Compound; System; Method; Remark; Minimum energy thermochemically required for the reaction at 0 K [eV]
gas-phase dissociative electron attachment e⁻ + c-C6H12 → C6H11 (SMILES [CH]1CCCCC1) + H⁻; parent molecule: cyclohexane; B2GP-PLYP-D3(BJ)//ωB97X-D3(BJ); not checked against measurements; 3.59
gas-phase dissociative ionization e⁻ + WF5(SMe) → WF5⁺ + SMe + 2 e⁻; -; ωB97M-V//ωB97X-D3(BJ); not checked against measurements; 11.31
reaction CrBr3(g) + e⁻ → CrBr2(g) + Br⁻(g); -; r2SCAN-D4//ωB97X-D3(BJ); not checked against measurements; -0.65
the gas-phase dissociative ionization e⁻ + Nb(NtBu)Cl → Nb(NtBu)⁺ + Cl + 2 e⁻; -; ωB97M-V//ωB97X-D3(BJ); not checked against measurements; 11.06